formula & symmetry & theory & remark & energy of mixing from ScIBr and LaIBr in the P21/m structure [meV/atom] \\
\hline
LaSc3I4Br4 & Cm & HSE06+D3(BJ) & doubtful: the cell and its end members may not have kept one structure & 20.53 \\